diffusion of the interstitial O along the Σ3 (111)[1-10] symmetric tilt grain boundary in CsCl-type NiAl
functional: RPBE
remark: not checked against measurements
energy of the defect at the boundary minus that of the same defect in bulk NiAl: -1.20 eV